Calculated properties

When chlorargyrite (AgCl) (+1.6% uniaxial strain along [001]) is calculated with DFT (PBE), the energy relative to the unstrained cell is 0.322 meV/atom and the uniaxial stress, positive in tension is 0.332 GPa.